First-principles data

compound; space group; method; result
C15 Co2Nb; -; r2SCAN+D3; "spin magnetic moment μS on the niobium atom 0.28 μB; spin magnetic moment μS on the cobalt atom 1.58 μB"
C15 Cr2Nb; Fd-3m; PBE0; "spin magnetic moment μS on the niobium atom 0.00 μB; spin magnetic moment μS on the chromium atom 0.00 μB"